DFT results

- Zn2SeTe [R3m]: HSE06 calculated direct gap Eg,dir 1.535 eV [observed: ZnSe0.5Te0.5 (alloy, F-43m): band gap 2.12 eV]
- Ru5Ge2Si3 [P4/mmm]: LDA (remark: doubtful: it includes the strain energy of another functional's geometry) heat of formation -0.50 eV per atom